Computed values

Calculations on the neutral C_i defect in V4C3 (Cmmm) (28-atom cell) with LDA yield a mean density of states in a window of roughly ±0.4 eV centred on EF of 0.537 states/eV per atom.